Formula & System & Functional & Remark & Result \\
\hline
oxygen vacancy with incorporated nitrogen near the interface between amorphous ZrO2 and the amorphous Al2O3 beneath it & 0.1 Å into the a-Al2O3 from interface 1 & hybrid DFT (HSE06) & one site in one model; a nearby site is lower; a lower state of another sort isn't counted; includes a wider rearrangement of the stack; an unsure charge correction; this method missed its lab check & transition level above valence band of amorphous ZrO2 (+4/+2) 1.12 eV \\
O vacancy decorated with 2 H atoms near the amorphous ZrO2/amorphous SiO2 interface & 0.3 Å into the a-ZrO2 from interface 1 & DFT (r2SCAN) & one site in one model; a metastable level in HSE06; the glass itself may hold the carrier; the same calculation in HSE06 missed its lab check & transition level above valence band of amorphous ZrO2 (+2/+1) 3.60 eV; transition level above valence band of amorphous ZrO2 (0/-1) 3.82 eV; transition level above valence band of amorphous ZrO2 (-1/-2) 3.65 eV \\